Q: What does r²SCAN+rVV10 give for GaZn2LiS4(1 0 2) surface in #121?
A: The E_surf is 0.7 J m⁻².

Q: What does r²SCAN+rVV10 give for ThGeS in #139?
A: The magnetic moment per atom is 0.0 Bohr magnetons per atom.

Task: estimate the r²SCAN+rVV10 result for BiGdSr in #139.
Answer: E_f -0.9 eV/atom

Task: estimate the r²SCAN+rVV10 result for Sc4Bi3 in I-43d.
Answer: specific surface energy of the easiest face in its most favourable termination 0.83 J m⁻² and work function ϕ of the energetically favoured termination of the easiest-to-form crystal face 3.88 eV

Q: What does DFT-HSE06 give for Ca2Sb2S5 in #14?
A: The calculated VBM–CBM gap is 2.1 eV.

Task: estimate the r²SCAN+rVV10 result for In3ScS6 in #141.
Answer: crystal density 4.13 g cm⁻³, E_compound − E_competing phases 26 meV per atom and atomisation energy per atom 4.17 eV/atom

Q: What does a calculation of effective masses (r²SCAN on HSE06's structure, without spin-orbit coupling) give for ordered MgSn0.5Ge0.5N2 in #7?
A: The splitting between the top two valence bands at the VBM is 0.11 eV.

Task: estimate the r²SCAN+rVV10 result for MgSb4Se7 in #12.
Answer: crystal density 5.48 g cm⁻³, E_compound − E_competing phases 13 meV per atom and atomisation energy per atom 3.13 eV/atom

Q: What does DFT-r2SCAN give for ScMn2O4 in #74?
A: The calculated VBM–CBM gap is 0.7 eV.

Task: estimate the TASK result for ThSiO4 in #14.
Answer: calculated VBM–CBM gap 6.0 eV

Task: estimate the DFT-HSE06 result for Sn2Ba3 in #148.
Answer: cell volume per atom 45 Å^3/atom

Q: What does HSE06+D3 give for Al5As3S3 in #8?
A: The calculated smallest direct band-gap energy Eg,dir is 2.34 eV, the bandgap calculated with spin–orbit coupling (SOC) is 2.33 eV, the crystal density is 3.21 g cm⁻³ and the E_compound − E_competing phases is 64 meV per atom.

Q: What does r²SCANh give for Mg15BeSn16O48 in R3?
A: The bandgap calculated with spin–orbit coupling (SOC) is 4.28 eV, the crystal density is 5.66 g cm⁻³ and the E_compound − E_competing phases is 33 meV per atom.

Q: What does DFT-r2SCAN give for Rh7Ce3Sb4 in #12 (remark: the magnetic order is undecided)?
A: The magnetic moment per atom is 0.1 Bohr magnetons per atom.

Task: estimate the r²SCAN+D4 result for Ta2NbS6 in P-31m.
Answer: G 30 GPa and modulus of elasticity in tension 73 GPa

Q: What does DD-r²SCANH with spin-orbit coupling give for P-AuBr?
A: The lowest direct band-to-band transition energy minus band gap in DD-r2SCANH is 0.00 eV.